Calculated properties

Formula & Space group & Case & Theory & Result \\
\hline
LiNbSeS & P63mc & start: r²SCAN & GW (G0W0 from r2SCAN) & computed E$_{gap}$ 1.14 eV \\
monoclinic Au$_{11}$PtTa$_3$Ti$_{17}$C$_{16}$ & Cm & - & DFT-r2SCAN & crystal density 10.57 g cm⁻³; energy relative to competing phases 31 meV/atom; cohesive energy of the solid 6.36 eV per atom; density of states at the Fermi energy 0.37 per eV per atom \\
orthorhombic In$_2$GeS$_4$ & Imma & - & r2SCAN+rVV10 & net spin moment 0.00 μ_B/atom \\
cubic Zn$_{13}$Tb$_4$ & Im-3m & - & DFT-r2SCAN & cell volume per atom 18.3 Å^3/atom \\
tetragonal Fe$_3$MnSr$_2$As$_4$(001) slab & P4$_2$/mcm & - & DFT-r2SCAN & E$_{surf}$ 0.67 J m-2 \\
Li2MgSi2Te2Se4 & P1 & - & DFT-r2SCAN & enthalpy of formation -0.80 eV per atom \\
orthorhombic ZnMgO$_2$ & Pna2$_1$ & - & r2SCAN+rVV10 & energy of the next band above the CBM at the same k-point, relative to the CBM 4.21 eV; minimum energy spacing between the highest and second-highest valence bands near the band edge 0.00 eV; lowest hole effective mass in any crystal direction 3.47 m0; effective hole mass m$_h$* along the direction of largest mass 4.57 m0; splitting between the spin-up and spin-down valence band maxima 0.00 eV; energy separation between the highest and second-highest valence bands at the VBM k-point 0.02 eV \\
Ta3Ag & C2/m & - & DFT-PBEsol & computed E$_{gap}$ 0.00 eV \\
monoclinic MoTl$_7$P$_8$O$_{16}$F$_{16}$ & C2/m & - & r2SCAN+rVV10 & enthalpy of formation -2.22 eV per atom \\
Cr11FeSi24 & C222 & - & DFT-r2SCAN & cell volume per atom 11.6 Å^3/atom \\
triclinic PtLa$_6$Br$_{10}$ & P-1 & - & DFT-HSE06 & computed smallest valence-to-conduction band separation at the same k-point 0.71 eV; computed energy gap including spin-orbit interaction 0.71 eV \\
tetragonal ZrAgBaSbO$_6$ & P4/nmm & - & DFT-r2SCAN & crystal density 6.80 g cm⁻³; energy relative to competing phases 44 meV/atom; cohesive energy of the solid 5.39 eV per atom \\
hexagonal W$_2$CuN$_3$ & P-6m2 & element: N & r2SCAN, initial state alone & average N 1s binding energy in the initial-state approximation 397.23 eV; largest initial-state N 1s core-level shift between any two sites 1.80 eV \\
rhombohedral Nb$_3$TaLi$_4$O$_{12}$ & R3 & - & DFT-r2SCAN & cell volume per atom 10.6 Å^3/atom \\
orthorhombic W$_2$P & Pnma & - & DFT-r2SCAN & crystal density 14.85 g cm⁻³; cohesive energy of the solid 6.67 eV per atom; density of states at the Fermi energy 0.429 per eV per atom \\
CsCl-type NiMn & - & - & DFT-r2SCAN & enthalpy of formation -0.29 eV per atom \\
cubic Al$_2$RuMg & Fm-3m & - & DFT-r2SCAN & crystal density 5.05 g cm⁻³; energy relative to competing phases 259 meV/atom; cohesive energy of the solid 4.11 eV per atom; density of states at the Fermi energy 0.57 per eV per atom \\
rhombohedral Rh$_3$Ru$_{12}$La$_4$SbAs$_{48}$ & R-3 & interstitial H ($\mathrm{H_{i}}$) & DFT-r2SCAN & interstitial hydrogen binding energy -1.11 eV; relaxation volume Ω$_{rel}$ of an interstitial hydrogen atom 5.1 Å³; change in total magnetic moment of the cell on adding one H atom 0.00 μ_B \\
monoclinic Ca$_4$LiNaRb$_2$I$_{12}$ & C2/m & - & DFT-r2SCAN & net spin moment 0.00 μ_B/atom \\
rhombohedral Ti$_2$LaNaO$_6$ & R3 & - & DFT-r2SCAN & energy relative to competing phases 23 meV/atom \\
monoclinic Al$_5$Si$_{18}$C$_{20}$PN$_4$(010) slab & Pm & - & DFT-r2SCAN & E$_{surf}$ 3.12 J m-2 \\
tetragonal SnIn$_2$AcBa$_4$O$_{10}$ & P4/mmm & - & DFT-r2SCAN & net spin moment 0.00 μ_B/atom \\
monoclinic RbCa$_2$Mo$_2$O$_8$(OH)·H$_2$O & Cm & - & G0W0 with the Bethe-Salpeter equation (from r2SCAN) & computed optical gap E$_{opt}$ from G_0W_0 plus the Bethe-Salpeter equation 5.00 eV; lowest G₀W₀-BSE excitation energy at Q = 0 5.09 eV; computed excitonic binding energy entering the optical bandgap 2.72 eV \\
orthorhombic Cu$_2$BaO$_4$ & Cmmm & - & DFT-HSE06 & computed E$_{gap}$ 2.67 eV \\